DFT results

VNi₃(101) (I4/mmm) contact to Pr₂O₃(0001) (P3̄m1)
functional: r2SCAN+rVV10 with HSE06 band edges
remark: this method failed a lab check: a barrier's change between two metals on one substrate; 4f levels left out
Schottky barrier height for electrons: 1.08 eV
Schottky barrier height for holes: 4.11 eV

TiSi(110) (Pnma) contact to CaPdF₆(011̄2) (R3̄)
functional: r2SCAN+rVV10 with HSE06 band edges
remark: this method failed a lab check: a barrier's change between two metals on one substrate
Schottky barrier height for electrons: 1.10 eV
Schottky barrier height for holes: 3.34 eV